Crystal	Symmetry	Case	Theory	Remark	Result
orthorhombic PbZrO3	-	molybdenum substitutional on zirconium	G₀W₀@r2SCAN + r2SCAN relaxation energies	less sure for a partly filled d or f shell; the host's gap is unsure; not converged with the cell's size; not checked against measurements	transition level above valence band (+2/+1) 2.29 eV
ZrSiO4	I41/amd	Rh on Si's site	HSE	less sure for a partly filled d or f shell; a charge may not be stable; the host's gap may be too narrow	transition level above valence band (-2/-3) 5.48 eV; transition level below conduction band (-2/-3) 0.97 eV; transition level above valence band (-3/-4) 5.66 eV; transition level below conduction band (-3/-4) 0.80 eV